Calculated properties

compound	space group	case	theory	remark	result
SrAg2Te2	C2/c	-	hybrid DFT (HSE06)	-	volume 31.7 Å^3/atom
YPd2Sb (10-10)	P63/mmc	11.7 Å thick	vdW-DF2	-	calculated band-gap energy 0.00 eV
Mg2Rh5B2Ge	P4/mbm	Zn_{Mg} defect, Zn doping level: 12.5%	DFT (r2SCAN)	-	DOS near E_F (about ±0.4 eV) 0.211 states/eV per atom
Cs2Mo3As3	P-6m2	-	vdW-DF	-	DOS near E_F (about ±0.4 eV) 0.562 states/eV per atom
Y2AgCu4Ga3	P-4m2	neutral Ga vacancy (5-fold site), 30-atom cell, from the pure elements	BEEF-vdW	doubtful: it includes the strain energy of another functional's geometry	defect formation energy 0.50 eV
Ti3MoRh (001)	Cmcm	6.6 Å thick	DFT (r2SCAN)	-	calculated band-gap energy 0.00 eV
PuIn	P4/mmm	-	PET-OMat-S (machine-learned potential)	-	heat of formation -0.30 eV/atom
Y2RhGa6	P-3	neutral Rh_{Y} defect, relative to the pure elements, supercell of 27 atoms	MACE-MPA-0 (machine-learned potential)	-	defect formation energy 1.97 eV